Calculated properties

compound, space group, system, experiment, functional, remark, result
ThFe2SiC, Cmcm, -, -, DFT (r2SCAN), -, DOS at the Fermi level (SOC included) 0.14 per eV per atom
Hf1 P2 Se6, No. 146, -, -, r2SCAN and r2SCAN+rVV10, -, frequency of the highest polar LO mode 503 1/cm
alpha-NaVO3, C2/c, -, -, DFT (r2SCAN), -, position of the strongest infrared absorption band 674 1/cm; band strength A of the most intense IR absorption 1779 km/mol; combined IR intensity of all vibrational modes 3595 km/mol; frequency of the highest polar LO mode 1027 1/cm
B2 Cu2 S1 Se3, No. 5, -, -, DFT (r2SCAN), -, electron Fröhlich coupling constant 0.154; e⁻ polaron binding energy 8.0 meV; conduction-band polaron mass 0.45 m_e; hole Fröhlich coupling constant 0.167; h⁺ polaron binding energy 8.6 meV; hole polaron effective mass 0.42 m_e
B2 Ba2 Ca1 O6, No. 12, at T = 300 K, -, DFT (r2SCAN), -, percentage ratio of third-order to harmonic forces under classical thermal sampling 14; four-phonon scattering as a percentage of all scattering of heat-carrying phonons 13; coherences' conductivity κC as a percentage of total lattice thermal conductivity 10
3C-SiC, No. 216, -, static permittivity 10 (3C), DFT (r2SCAN), -, static dielectric constant κ 9.8
Cs2 Li1 Nb1 S4, No. 2, -, -, r2SCAN+rVV10, -, F_vib(50 K) 33 meV atom⁻¹; F_vib(100 K) 27 meV atom⁻¹; F_vib(200 K) 3 meV atom⁻¹; F_vib(298 K) -31 meV atom⁻¹; F_vib(600 K) -177 meV atom⁻¹; F_vib(1000 K) -429 meV atom⁻¹
Al1 B1 Mg1 O4, No. 62, at T = 300 K, -, DFT (r2SCAN), -, "single-grain lattice thermal conductivity κl (a axis, 100 nm grain) 7.0 W/m·K; single-grain lattice thermal conductivity κl (b axis, 100 nm grain) 14 W/m·K; κL along c in a single 100 nm grain 15 W/m·K"
Hg3 S2 Se1, No. 36, -, -, r2SCAN + spin-orbit coupling, "The undoped crystal's own electrons and holes change the coefficient by 10 μV/K or more up to 10¹⁹ per cm³ at 300 K, up to 10²⁰ at 600 K and up to 10²⁰ at 900 K, and the second set's often at heavier doping and lower temperature too. Those values, of which some even have their sign reversed, hang on the gap, and on giving electrons and holes the same relaxation time. r2SCAN can close a real gap. HSE06 gives these bands a gap of 0.23 eV", "Sa (undoped, 300 K) -57 μV/K; Sa (undoped, 600 K) -56 μV/K; Sa (undoped, 900 K) -54 μV/K; Seebeck coefficient Sb of the undoped material at 300 K -56 μV/K; Seebeck coefficient Sb of the undoped material at 600 K -55 μV/K; Seebeck coefficient Sb of the undoped material at 900 K -53 μV/K"
ZnInGaTe4, I-4, at 600 K, -, r2SCAN+rVV10, -, κL 2.1 W/m·K; lattice thermal conductivity κ_pure of isotopically pure material 2.1 W/m·K; polycrystalline lattice thermal conductivity (100 nm grain size) 1.4 W/m·K; thermal diffusivity α (lattice only) 1.6 mm²/s; CV/V 1.30 MJ/(m³ K); heat-capacity-weighted anharmonic linewidth (% of frequency) 2.6
Cr1 Ni1 O4, No. 63, at T = 600 K, -, r2SCAN+U, -, "a-axis lattice thermal conductivity 7.1 W/m·K; κL,b 5.2 W/m·K; lattice thermal conductivity κl in the c direction 5.4 W/m·K"
Co1 Mn4 O8, No. 12, at T = 300 K, -, r2SCAN+U, -, heat-carrier mean free path (median) 28 nm; median group velocity vg of the heat carriers 3.9 km/s; median τ of heat-carrying phonons 5.9 ps